Task: estimate the r²SCAN result for KNb3O6(TeO3)2 (Pbcm).
Answer: number of electrons in occupied 3p states per K atom 6.0, occupied K 3p band center relative to the valence band maximum -11.47 eV, number of electrons in occupied 4d states per Nb atom 2.5, occupied Nb 4d band center relative to the valence band maximum -3.53 eV, number of electrons in occupied 5s states per Te atom 1.3 and occupied Te 5s band center relative to the valence band maximum -7.67 eV